When Cd2Se3TeZn2 (space group #6) is calculated with PET-OMat-S (machine-learned potential), the volume is 28.2 Å³ per atom.
When Au2KRbSSe (space group #38) is calculated with DFT (LDA), the volume is 27.1 Å³ per atom.
We ran r²SCAN+D3(BJ) on Na2RaSe4Sn (space group #121) and found that its volume is 30.3 Å³ per atom.
We ran r²SCAN+rVV10 on NiPdAg2O4 (space group P2/m) (+2% biaxial strain in the (001) plane) and found that its volume is 12.6 Å³ per atom.
We ran PET-OMAD-S (machine-learned potential) on Al2As3B (space group #156) (+0.5% [0001] uniaxial strain) and found that its volume is 19.9 Å³ per atom.
We ran DFT-PBEsol on CdCu2SeSiTe3 (space group #8) and found that its volume is 25.9 Å³ per atom.
When AlAu2Zn (space group #123) is calculated with DFT (LDA), the volume is 15.2 Å³ per atom.
We ran r²SCAN+rVV10 on NiO6Zn5 (space group #12) and found that its volume is 9.5 Å³ per atom.